## Ti4CrN4 (I4/m)
DFT (LDA) results
average DOS within approximately ±0.2 eV of the Fermi level: 0.443 states/eV per atom
largest atomic spin magnetic moment: 0.000 μ_B

## PdSn (Pnma), +0.75% uniaxial strain along [100]
DFT-PBEsol results
average DOS within approximately ±0.2 eV of the Fermi level: 0.239 states/eV per atom
elastic strain energy: 0.213 meV atom⁻¹
σ_uniaxial (tensile > 0): 0.565 GPa